{"formula": "MnGaGe", "sg": "P4/nmm", "case": "Re substituting for Ge, 1 in 8", "xc": "PBEsol", "energy of substitution [eV]": 1.0}